Calculated properties

Q: What does DFT-HSE06 give for the (101) surface of La4 O2 Sn3 Sr2 (space group #139) (film 9.7 angstroms in thickness)?
A: The computed E_g^dir is 0.358 eV.

Q: What does MS-B86bl give for a neutral germanium monovacancy (VGe) in Ge1 Pt1 Sn1 (space group #216) (vs. pure elements, 24 atoms/cell) (remark: doubtful: it includes the strain energy of another functional's geometry)?
A: The E_form is 0.58 eV.

Q: What does DFT-r2SCAN give for a gallium dopant on a vanadium site (Ga_V) in D022 VAl3 (on 1 of 9 sublattice sites)?
A: The density of states within about 0.4 eV of the Fermi energy is 0.338 states/eV per atom.

Q: What does DFT-r2SCAN give for Ag1 In1 Se3 Zn1 (space group #8)?
A: The E_f is -0.62 eV atom⁻¹.

Q: What does PET-OMAD-S (machine-learned potential) give for Ba4 Ca3 Ge4 Mg1 (space group #6)?
A: The volume per atom is 30.9 A^3/atom.

Q: What does DFT-PBEsol give for the (100) surface of Fe8 Sn1 (space group #139) (film 11.3 angstroms in thickness) (remark: doubtful)?
A: The E_surf is 2.99 J/m².

Task: estimate the Stillinger-Weber (force field) result for the (010) surface of Cd3S2Te (space group Fdd2) (12.8 Å film).
Answer: E_surf 0.74 J/m²

Task: estimate the r²SCAN+D3(BJ) result for a neutral W vacancy in NbWS4 (space group P1) (36-atom cell).
Answer: average outward displacement of the defect's nearest neighbors 0.048 Å and maximum host-atom displacement 0.112 Å